Computed values

an isolated pair of neutral Se and W atoms, lowest electronic state found, relative to the separate atoms
functional: scalar-relativistic LDA
remark: not checked against measurements
interaction energy (0.8 Å apart): 501.3 eV
interaction energy (0.9 Å apart): 306.2 eV

am-InGaZnO4, Ga atom (bonded to 5 O; 3.52 Å from the defect) at an O vacancy holding one H (charge +1; as H on metal; the missing O was bonded to 3 In and 1 Ga; nearest metals In at 2.2 Å, Ga at 2.3 Å, In at 2.3 Å, In at 2.7 Å and Ga at 3.6 Å)
functional: LAK on r²SCAN geometries
remark: such values missed their lab check; a learned potential made the glass
quadrupole coupling C_Q of ⁷¹Ga: -15.7 MHz

amorphous In-Ga-Zn oxide (In:Ga:Zn = 2:3:1), In atom (bonded to 6 O at 2.10 to 2.49 Å), defect-free, quenched sample 1
functional: r²SCAN
remark: such values missed their lab check, which had only other elements; a learned potential made the glass
quadrupole coupling C_Q of ¹¹⁵In: -183 MHz
field-gradient asymmetry η: 0.50

diamond cubic Si in Fd-3m, No. 227, osmium interstitial, in its lowest form at each charge
functional: DD-r²SCAN
relaxation volume (charge +1, Fermi level at the valence band top): 1.7 Å³
relaxation volume (charge +1, Fermi level at the conduction band bottom): -1.0 Å³
slope of the formation energy with tensile biaxial strain in the (001) plane (charge +1, Fermi level at the valence band top, minimum over orientations): -29 meV/%
slope of the formation energy with tensile biaxial strain in the (001) plane (charge +1, Fermi level at the valence band top, maximum over orientations): 17 meV/%
slope of the formation energy with tensile strain under uniaxial stress along [110] (charge +1, Fermi level at the valence band top, minimum over orientations): -14 meV/%
slope of the formation energy with tensile strain under uniaxial stress along [110] (charge +1, Fermi level at the valence band top, maximum over orientations): 8 meV/%